Computed values

crystal; functional; remark; result
a-Si0.64Sr0.36Ox; r2SCAN with HSE06's shift; a learned potential made the glass; "theoretical optical band gap (Tauc) 6.217 eV; refractive index at a wavelength of 633 nm 1.602"
amorphous hafnium titanium silicon oxide (Ti/(Hf+Ti+Si) = 0.12, Si/(Hf+Ti+Si) = 0.11); r2SCAN+rVV10; a learned potential made the glass; mass density (ρ) 8.02 g/cc
a-Ge–Sb–Te (21 at.% Ge, 13 at.% Sb and 66 at.% Te); r2SCAN+rVV10; "a learned potential made the glass; this method failed its lab check; its conductivities tend to be low"; "Allen–Feldman κ at 100 K 0.132 W/(m K); Allen–Feldman κ at 150 K 0.136 W/(m K); Allen–Feldman κ at 200 K 0.138 W/(m K); Allen–Feldman κ at 250 K 0.139 W/(m K); Allen–Feldman κ at 400 K 0.140 W/(m K); Allen–Feldman κ at 500 K 0.140 W/(m K)"
amorphous Fe69B18Al8Hf5; r2SCAN; a learned potential made the glass; "vibrational specific heat (harmonic, T = 500 K) 0.456 J/g·K; vibrational specific heat (harmonic, T = 600 K) 0.464 J/g·K"
amorphous Si54La40Zr6 oxide; r2SCAN+rVV10; "a learned potential made the glass; this method failed its lab check; its conductivities tend to be low"; Allen–Feldman κ at 600 K 0.737 W/(m K)
amorphous Si87Al13 oxynitride with 22% N; r2SCAN+rVV10; a learned potential made the glass; "ion-clamped dielectric constant 2.59; εs 5.33"
a-Ge–Se (26 at.% Ge and 74 at.% Se); r2SCAN+rVV10; "a learned potential made the glass; this method failed its lab check; its conductivities tend to be low"; "Allen-Feldman thermal conductivity at room temperature 0.140 W/(m K); thermal diffusivity (300 K) 0.111 mm²/s"
amorphous Al59Sc27Ti9Si5 oxide; r2SCAN; a learned potential made the glass; energy of formation (E_form) -3.265 eV per atom